| crystal | symmetry | case | method | result |
|---|---|---|---|---|
| tetragonal MgPt9Al2 | P4/mmm | - | r2SCAN meta-GGA | C11 318 GPa; C12 191 GPa; C13 188 GPa; C33 322 GPa; C44 119 GPa; C66 118 GPa |
| tetragonal strontium copper borate | I4/mcm | - | r²SCAN shifted to the HSE06 gap | static index of refraction (electronic only) 1.73; high-frequency dielectric constant ε∞ 3.00; index of refraction n for 589 nm light 1.76; double refraction at long wavelengths 0.217; optical birefringence at 589 nm 0.249; V-number 30 |
| hexagonal CaFe3Si2 | P6/mmm | - | r2SCAN meta-GGA | Ca 3d PDOS at EF (states/eV/Ca atom) 0.41; Fe 3d PDOS at EF (states/eV/Fe atom) 0.82; Si 3p PDOS at EF (states/eV/Si atom) 0.16 |
| orthorhombic Mg2FeRuP2 | Ibam | Ru-99 Mossbauer data | r2SCAN meta-GGA | Ru Mössbauer isomer shift with respect to ruthenium metal -0.44 mm/s; signed quadrupole coupling constant (QCC) of Ru 0.32 mm/s; electric field gradient Vzz at Ru 4.12 ×10²¹ V/m²; ruthenium electric field gradient (EFG) asymmetry parameter 0.57 |